{"formula": "bare m-HfO2(-111) surface", "case": "one impact of a neutral 5 eV F atom, incident along the normal, on a line that passes 0.80 Å from O 1.2 Å below the top and 1.59 Å from Hf 1.2 Å below the top, slab at 0 K", "xc": "r²SCAN molecular dynamics", "remark": "not checked against measurements; one trajectory, not a mean", "relaxed depth of the F that stays (below the host's highest atom, negative above it) [Å]": -0.700, "number of the slab's bonds left broken (between the atoms that remain, after relaxing)": 0.00}